Calculated properties

perovskite FeTiO3 (space group Pnma) by r2SCAN+U => electron effective mass m* 1.50 mₑ
CsCl-type RbI (space group Pm-3m) by r2SCAN+rVV10 => electron effective mass m* 0.30 mₑ; vs lab value: RbI (phase not stated): electron mass = 0.72 m_e (polaron mass, at 5 K or lower, cyclotron resonance)
PrSbO4 (space group P21/c) by r²SCAN => electron effective mass m* 0.49 mₑ
GaNpSn2Br8 (space group P2/m) by r2SCAN+rVV10 => electron effective mass m* 33.00 mₑ
Cs2GeO3 (space group P21/c) by r²SCAN => electron effective mass m* 0.43 mₑ
RbNa(NH2)2 (space group Pnma) by r2SCAN+rVV10 => electron effective mass m* 0.45 mₑ
CdZnS2 (space group Pmc21) by r²SCAN => electron effective mass m* 0.19 mₑ
BaP2 (space group P21/c) by r2SCAN+rVV10 => electron effective mass m* 0.54 mₑ